First-principles data

Compound  Space group  System  Theory  Mean transverse strain [%]
NbZrSe4  I-4m2  -1% [001] uniaxial strain  DFT (PBEsol)  0.055
Si4C3Ge  I-42m  -0.8% [001] uniaxial strain  r2SCAN meta-GGA  0.203